| Compound | Space group | System | experiment | Theory | Remark | Result |
|---|---|---|---|---|---|---|
| Bi2Sr | P21/m | - | - | r²SCAN+rVV10 | - | formation energy per atom -0.73 eV/atom |
| Al2Ra4O7 | P21/c | - | - | HSE06 | - | theoretical lowest direct bandgap 4.65 eV |
| Mg2CaP2 | P-3m1 | - | - | r²SCAN+rVV10 | - | effective electron mass mn* in the direction of lowest mass 0.30 m_e; maximum directional electron effective mass 2.27 m_e; splitting between the lowest and next conduction bands at the conduction band minimum 2.25 eV; smallest splitting between the lowest and next conduction bands near the conduction band minimum 1.32 eV; absolute CBM offset between spin channels 0.00 eV; hole effective mass in the lightest direction 0.24 m_e |
| CdHo2Te4 | Fd-3m | temperature: 300 | - | HSE06 | - | lattice part of the thermal conductivity parallel to c at 300 K (Boltzmann transport theory, HSE06 hybrid DFT) 2.08 W/(m·K) |
| Cu2BeGeS4 | I-42m | - | - | r2SCAN | - | phonon thermal conductivity κph in the direction where it is highest, from the Boltzmann equation with r2SCAN at 300 K 9.48 W/(m·K); κL(isotopically pure)/κL(natural) − 1 (r2SCAN, 300 K) 1.48 % |
| (110) SnHgAg2Te3S surface | Cm | - | - | r²SCAN+rVV10 | - | surface energy per unit area 0.36 J m⁻² |
| Ta3Mo | Immm | - | - | r²SCAN, from the optical spectrum | - | conduction-electron plasma energy 6.60 eV |
| Hf3C2N | Immm | (010) surface | - | r2SCAN | - | workfunction 3.00 eV |
| Ra3SbO | Pm-3m | - | - | r²SCAN+rVV10 | - | formation energy per atom -1.58 eV/atom |
| Y2B4C | Immm | - | - | r2SCAN | - | magnetic moment 0.00 Bohr magnetons per atom |
| VAg3O4 | I-42m | - | - | r²SCAN, without spin-orbit coupling, averaged at 300 K, over all directions | - | average effective mass of holes 1.82 m_e |
| grossite Al4CaO7 | - | wavelength: 193, thickness: 2000, diameter: 80, bias: 5, gap: HSE06, bands: semilocal, hole mobility: 1.5 | - | AMSET (on r²SCAN's bands) | with an input set by hand | electron drift mobility in the photodiode 41.3 cm2/V·s |
| Hf2ScN3 | Immm | - | - | r2SCAN | - | formation energy per atom -2.05 eV/atom |
| Ba5Si8O21 | C2/c | - | Ba5Si8O21 (C2/c): density 3.93 g/cm³ (Eu-doped) | r2SCAN | - | density 3.88 g/cc; energy relative to competing phases 4 meV per atom; E_coh per atom 6.34 eV/atom |
| wurtzite-derived Mg2PN3 | - | - | - | r2SCAN | - | r2SCAN phonon thermal conductivity in the a direction at 300 K from Boltzmann transport theory 22.40 W/(m·K); BTE-calculated b-direction phonon thermal conductivity κph at 300 K in r2SCAN 29.08 W/(m·K); phonon thermal conductivity along the c axis at 300 K from r2SCAN Boltzmann transport calculations 31.98 W/(m·K); thermal-conductivity-weighted median phonon mean free path at 300 K from r2SCAN BTE calculations 108.8 nm; average LTC at 300 K excluding isotope scattering, from r2SCAN Boltzmann transport calculations 28.52 W/(m·K); four-phonon contribution to the total scattering rate of heat-carrying phonons at 300 K (BTE, r2SCAN) 5.8 % |
| SnS2 | Fdd2 | - | - | r²SCAN+rVV10 | - | volume 30.4 Å^3/atom |
| C5A3 (Al6Ca5O14) | - | (111) facet | - | r2SCAN | - | surface energy per unit area 1.28 J m⁻² |
| RbCd4As3 | R-3m | - | - | r2SCAN | - | density 5.77 g/cc; energy relative to competing phases -12 meV per atom; E_coh per atom 2.06 eV/atom; DOS at the Fermi level 0.01 per eV per atom |
| ThSiTe | I4/mmm | - | - | r²SCAN+rVV10 | - | shear modulus 47 GPa; E 119 GPa |
| In3ScS6 | R3 | - | - | HSE06 | - | theoretical lowest direct bandgap 2.49 eV; density 4.41 g/cc; energy relative to competing phases 47 meV per atom |
| Ti6IrGa | Pm-3 | (201) surface | - | LDA | - | workfunction 4.20 eV |
| Cd3AsCl3 | Pnma | - | - | r²SCAN+rVV10 | - | shear modulus 11 GPa; E 29 GPa |
| Li2PdGe | F-43m | - | - | r²SCAN+rVV10 | - | shear modulus 39 GPa; E 103 GPa |
| TaMnSr2O6 | C2/m | - | - | r²SCAN+U | - | magnetic moment 0.00 Bohr magnetons per atom |